Compound & Case & Theory & Result \\
\hline
first transition state in the aqueous cleavage of the Si-N bond of Si(SiH3)3-NHSiH3 (a cluster model of silicon-rich nitride) by OH⁻ & 3 further explicit waters, etchant at 1 mol/L, associative path; at this point: Si-O forms & ωB97M-V/SMD//B3LYP-D4 & bond order (Wiberg) of the Si–N linkage to the departing fragment 0.80; intrinsic atomic orbital (IAO) charge on the Si center 0.53 e; IAO atomic charge on the departing N atom -1.15 e; Wiberg bond index (WBI) for the incipient Si–O bond 0.15 \\
first transition state in the aqueous cleavage of the Si-N bond of Si(NHSiH3)F2-NHSiH3 (a cluster model of silicon nitride) by two HF & 3 further explicit waters, etchant at 1 mol/L, its parts already together, associative path; at this point: Si-F forms and H transfer & ωB97M-V/SMD//B3LYP-D4 & bond order (Wiberg) of the Si–N linkage to the departing fragment 0.81; intrinsic atomic orbital (IAO) charge on the Si center 1.93 e; IAO atomic charge on the departing N atom -1.20 e; Wiberg bond index (WBI) for the incipient Si–F bond 0.13 \\
first transition state in the aqueous cleavage of the Si-N bond of Si(SiH3)2(NH2)-NHSiH3 (a cluster model of silicon-rich nitride) by HF2⁻ & 3 further explicit waters, etchant at 1 mol/L, associative path; at this point: Si-F forms & ωB97M-V/SMD//B3LYP-D4 & bond order (Wiberg) of the Si–N linkage to the departing fragment 0.88; intrinsic atomic orbital (IAO) charge on the Si center 0.95 e; IAO atomic charge on the departing N atom -1.14 e; Wiberg bond index (WBI) for the incipient Si–F bond 0.14 \\
first transition state in the aqueous cleavage of the Si-N bond of Si(NHSiH3)2(NH2)-NHSiH3 (a cluster model of silicon nitride) by two HF & 3 further explicit waters, etchant at 1 mol/L, its parts already together, associative path; at this point: Si-F forms and H transfer & ωB97M-V/SMD//B3LYP-D4 & bond order (Wiberg) of the Si–N linkage to the departing fragment 0.81; intrinsic atomic orbital (IAO) charge on the Si center 1.75 e; IAO atomic charge on the departing N atom -1.18 e; Wiberg bond index (WBI) for the incipient Si–F bond 0.16 \\
second intermediate in the aqueous cleavage of the Si-N bond of Si(NH2)(OH)2-N(SiH3)2 (a cluster model of silicon nitride) by HO2⁻ (keeping its O-O bond) & 3 further explicit waters, etchant at 1 mol/L, associative path; at this point: adduct & ωB97M-V/SMD//B3LYP-D4 & bond order (Wiberg) of the Si–N linkage to the departing fragment 0.59; intrinsic atomic orbital (IAO) charge on the Si center 1.81 e; IAO atomic charge on the departing N atom -1.33 e \\
reaction intermediate of HF attack, with H3O⁺, on the Si-N bond of the SiCN model cluster SiF3-NHSi(CH3)3 in water & 3 further explicit waters, etchant at 1 mol/L, its parts already together, associative path; at this point: adduct & ωB97M-V/SMD//B3LYP-D4 & bond order (Wiberg) of the Si–N linkage to the departing fragment 0.51; intrinsic atomic orbital (IAO) charge on the Si center 2.06 e; IAO atomic charge on the departing N atom -0.94 e \\